| Crystal | Symmetry | Functional | V/N [Å^3/atom] |
|---|---|---|---|
| Mo3Ti4N7 | C2/m | PET-OMAD-S (machine-learned potential) | 9.6 |